We ran PBEsol on NiLuP (110) [F4̄3m] (8.2-Å-thick slab) (remark: doubtful: the gap is so narrow that the bands may be crossed or inverted) and found that its calculated direct band gap is 0.104 eV. When ZnMg₅O₆ [C2/m] is calculated with r2SCAN, the calculated direct band gap is 4.714 eV. When Cs3BrI2 [P4/mmm] is calculated with PBEsol, the calculated direct band gap is 3.869 eV. When AlB₂P₃ (112̄0) [P3m1] (3.4-Å-thick slab) is calculated with HSEsol, the calculated direct band gap is 2.269 eV. When In3Ga2As5 [Imm2] is calculated with PBE0, the calculated direct band gap is 1.196 eV. We ran HSE06 on the (111) surface plane of cubic diamond (carbon) (8.2 Å film with H-terminated surfaces) and found that its calculated direct band gap is 3.537 eV. Experiment gives bulk C (diamond, Fd-3m) a smallest direct gap of 7.35 eV. When PdPtSe₂S₂ [P2₁/c] is calculated with HSE06@PBE, the calculated direct band gap is 1.511 eV. When hexagonal gallium mononitride (101̄0) (11.2-Å-thick slab) is calculated with PBE, the calculated direct band gap is 1.498 eV. As measured, bulk GaN (hexagonal, P63mc) has a band gap of 3.44 eV (298 K). When Ga₂PAs (112̄0) [P3m1] (7.8-Å-thick slab) is calculated with PBEsol+D3(BJ), the calculated direct band gap is 1.823 eV. In experiments on GaP0.5As0.5 (alloy, F-43m), the smallest direct gap is 2.04 eV (polycrystal, 1e+17 carriers per cm³, 300 K, electroreflectance). When corundum-type gallium sesquioxide (0001) (9.0-Å-thick slab) is calculated with AM05, the calculated direct band gap is 2.989 eV. In the lab, bulk Ga2O3 (α (corundum), R-3c) shows a smallest direct gap of 5.3 eV. When Zn5S4Se [Imm2] is calculated with PBE0@PBE, the calculated direct band gap is 3.647 eV. We ran LDA on In₅P₂As₂Sb (100) [I4̄m2] (6.4-Å-thick slab) (remark: doubtful: the gap is so narrow that the bands may be crossed or inverted) and found that its calculated direct band gap is 0.612 eV. We ran r2SCAN on a (112̄0) thin film of HfSiC₂ (thickness ≈ 10 Å, indices referred to the ordered cell) and found that its calculated direct band gap is 1.212 eV. We ran HSE06@PBE on W2Se3Te [Pmn21] and found that its calculated direct band gap is 1.453 eV. We ran PBE on the (112̄0) surface plane of copper indium disulfide (CuInS₂) [P3m1] (7.9-Å-thick slab) and found that its calculated direct band gap is 0.360 eV. Measurements on bulk CuInS2 (chalcopyrite, I-42d) find a band gap of 1.5 eV. We ran PBEsol+U on brookite TiO2 [Pbca] and found that its calculated direct band gap is 2.560 eV. As measured, it has a band gap of 3.2 eV (brookite, direct). We ran PBE+D3(BJ) on the (001) surface plane of lithium fluoride (LiF) [Fm3̄m] (13.7-Å-thick slab) and found that its calculated direct band gap is 7.321 eV. Experiment gives bulk LiF (Fm-3m) a band gap of 14.2 eV (bulk). We ran PBE0@PBE on the (111) surface plane of disodium telluride (Na₂Te) [Fm3̄m] (12.3-Å-thick slab) and found that its calculated direct band gap is 3.711 eV. We ran r2SCAN on AlInSb₂ [R3m] and found that its calculated direct band gap is 0.935 eV. We ran HSE06 on a 2D slab of hafnium(IV) sulfide (HfS₂) [P6₃/mmc] (1 layer thick) and found that its calculated direct band gap is 2.179 eV. We ran HSE06@PBE on GaInPAs [R3m] and found that its calculated direct band gap is 0.762 eV. When SnSi₃ (112̄0) [P3m1] (10.0 Å film with H-terminated surfaces) is calculated with r2SCAN, the calculated direct band gap is 1.795 eV. When Sc2TiSiO7 [Cm] is calculated with HSE03, the calculated direct band gap is 5.732 eV. When the (110) surface of rock-salt PbSe [Fm-3m] (17.6 Å film) is calculated with rSCAN, the calculated direct band gap is 1.051 eV. Experiment gives bulk PbSe (rocksalt, Fm-3m) a smallest direct gap of 0.29 eV (300 K, direct).